Simulation summary

cyclo[CH(SiCl<sub>3</sub>)CHCHCHCH]* → cyclo[CH(SiCl<sub>2</sub>)CHCHCHCH]* + Cl* on the Si-terminated (10-12) surface of NbSi<sub>2</sub> by rev-vdW-DF2 (remark: not checked against measurements) -> reaction energy (each species adsorbed separately) -0.95 eV
gas-phase ion-pair formation e⁻ + AlBr3(NCMe) → AlBr2(NCMe)⁺ + Br⁻ + e⁻, NCMe: acetonitrile by B2GP-PLYP-D3(BJ)//ωB97X-D3(BJ) (remark: not checked against measurements) -> thermochemical threshold energy at 0 K 6.91 eV
aqueous conversion of [Ce(C4H4O6)(H2O)6]⁺ (dodecahedral, doublet, ligand bound by 2 carboxyl O, protonated at alcohol O ×2) to [Ce(C4H4O6)(H2O)5]⁺ (dodecahedral, doublet, ligand bound by 1 alcohol OH and 2 carboxyl O, protonated at alcohol O and coordinated alcohol O), balanced by liquid water; ligand, in any protonation state: L-tartrate by PBE0-D3(BJ)/SMD//B3LYP-D4 with no outer waters (remark: not checked against measurements) -> standard Gibbs energy change at 25 °C 0.3 kJ/mol
InP [F-43m], intrinsic stacking fault (ISF) on (111), under 2% compressive biaxial strain in the plane by HSE06 on r²SCAN geometries (remark: not checked against measurements) -> fault energy 11.4 mJ/m²
NH2 adsorbed on Ir(111) precovered with 1.2 (EtCp) per nm², 1.61 nm² cell by rev-vdW-DF2 (remark: this method missed its lab check on clean surfaces) -> formation energy (against NH3(g) and H2(g)) -0.29 eV
4H-SiC, nitrogen interstitial defect, 4H polytype, charge 0, spin 1/2, about Cs symmetry, nucleus: C with 1 N at 1.37 Å and 2 Si at 1.79 Å, with the most spin by r²SCAN on HSE06 geometries -> net spin on the atom (in its Voronoi cell) 0.664 electrons
gaseous TiS⁺, cation of: titanium monosulfide by ωB97M-V//ωB97X-D3(BJ) -> ground-state spin multiplicity 2
hydroxylated m-HfO<sub>2</sub>(001) with 7.6 bridging OH/nm², band of the O-H stretch of hydrogen-bonded OH bonded to two Hf (the higher in wavenumber of 2 such; one mode per cell) at the reacting site after the step O-H* + HfCl4 → O-HfCl3* + HCl, 1.1 nm² cell by PBEsol (remark: the product may have lower forms) -> mean length of the stretching bonds 0.993 Å